Computed values

## Mg3Y [I4/mmm]
optPBE-vdW results
density of states within about 0.2 eV of the Fermi level: 0.661 states/eV per atom

## CoGa2 [P4/mmm]
r2SCAN results
density of states within about 0.2 eV of the Fermi level: 0.507 states/eV per atom
mean Fermi velocity: 5.546 10⁵ m/s
Drude plasma energy (mean over directions): 5.921 eV
Drude plasma energy (in the basal plane): 6.408 eV
Drude plasma energy (along c): 4.803 eV
resistivity times mean free path, ρλ (mean over directions): 9.375 10⁻¹⁶ Ω m²